Calculated properties

[rev-vdW-DF2] α-cristobalite SiO2(101) with a single-silanol density of 4.9 nm⁻², band of the O-H stretch of OH bonded to Si (one mode per cell) at the reacting site after the step Sn-O-H* + HfCl4 → Sn-O-HfCl3* + HCl (earlier: SnCl4 binds at O-H and loses Cl as HCl, then H2O replaces the grafted group's Cl with OH, releasing HCl (three times)), cell covering 1.6 square nanometres (remark: such values missed their lab check in r2SCAN+rVV10; the product may have lower forms): harmonic wavenumber = 3674 cm-1